compound	space group	theory	polycrystalline shear wave velocity [km/s]	θD from the mean sound velocity [K]
Cs2YbBr3Cl	Immm	PET-OMat-S (machine-learned potential)	1.286	125.9
LuScNiGa	I4/mmm	SevenNet-0 (machine-learned potential)	1.569	199.7
Sn2Mg2GeO8	C2/m, #12	PBEsol	2.858	418.3
TiNb2SiGe5	C2	PET-OMat-S (machine-learned potential)	3.557	464.5
ordered LuTa0.5Nb0.5O4	P2, #3	MACE-MPA-0 (machine-learned potential)	2.505	362.5
rubidium potassium silver carbide (Rb2KAg3C6)	C2/m, #12	r2SCAN	2.087	234.7
Ag3AuIn8 intermetallic	P422, #89	PET-OMat-S (machine-learned potential)	1.048	123.7
lanthanum chromium phosphide (LaCr2P2)	I4/mmm, #139	PBEsol	2.753	362.1
FeCo4Ga5 intermetallic	P4/mmm, #123	PBEsol	3.178	468.5
Ir2BiSbSe2	P21	PET-MAD-S 1.6 (machine-learned potential)	2.532	303.8
Mg5Zr3Ta	Imm2	r2SCAN	2.670	315.1
ZnCu2Ag12	Immm	MACE-MPA-0 (machine-learned potential)	1.554	202.8
ordered Ta0.5Nb0.5WCo3Ni3	Imm2, #44	PET-OMat-S (machine-learned potential)	3.061	445.8
zirconium titanium tungsten silicide (ZrTiWSi2)	Cmmm, #65	PET-OMAD-S (machine-learned potential)	3.603	476.7
Hf4Mn2Fe3Co3	P-1	MACE-MPA-0 (machine-learned potential)	2.399	331.5
Zn2Ge2P3As	C2	PBEsol	3.260	394.4
silver gold gallium antimonide (Ag7AuGa2Sb)	Cm, #8	MACE-MPA-0 (machine-learned potential)	1.202	153.5
Ca8Mg5Zn	Cmmm	MACE-MPA-0 (machine-learned potential)	2.604	271.0
FePd2Pt2 intermetallic	Cm, #8	EAM (force field)	2.090	291.6
Ta2MgSe3S	Pmn2_1, #31	PBEsol	2.517	308.8
Ti2V10Cr3Mo intermetallic	Pmmm, #47	PET-OMat-S (machine-learned potential)	1.593	226.9
La2PdPtGa4Al8	I4/mmm	PET-MAD-S 1.6 (machine-learned potential)	3.057	379.1
yttrium scandium indium nitride (Y3Sc2InN6)	C2/m, #12	PBEsol	4.483	628.0
ordered Cd0.75Hg0.25S0.25Se0.75	Amm2, #38	PBEsol	1.595	177.6
MgCa2PAs	Cmc2_1, #36	PBEsol	3.305	378.7
Ni7RhPd2 intermetallic	C2, #5	MACE-MPA-0 (machine-learned potential)	2.913	420.5
AuAgK2SeS	Cm, #8	MACE-MPA-0 (machine-learned potential)	1.721	189.4
ordered Ta0.25Nb0.75C	Pm-3m, #221	PET-OMAD-S (machine-learned potential)	3.793	566.2
magnesium cobalt nickel nitride (MgCoNi2N)	P4/mmm, #123	PBEsol	3.623	548.4
ordered Hf0.5Ti0.5Pd2O6	C2/m, #12	SevenNet-0 (machine-learned potential)	2.700	404.2
Co4Ni3Pt3 intermetallic	Cmmm, #65	EAM (force field)	2.030	298.2
Mg2Y2Ag3Au intermetallic	I4mm, #107	r2SCAN	1.970	238.4